Calculated properties

KSbO2 (C2/c, #15); derived from r²SCAN and from the RPA on the volume (on r²SCAN's orbitals); relative contraction on going to the RPA 2.4 %
Mg2InSbN4 (Pmn21); derived from r²SCAN and from the RPA on the volume (on r²SCAN's orbitals); relative contraction on going to the RPA 0.3 %
MgCu2SiTeSe3 (Cm, #8); derived from r²SCAN and from the RPA on the volume (on r²SCAN's orbitals); relative contraction on going to the RPA 0.1 %
PtTe5 (P2/m, #10); derived from r²SCAN and from the RPA on the volume (on r²SCAN's orbitals); relative contraction on going to the RPA 2.7 %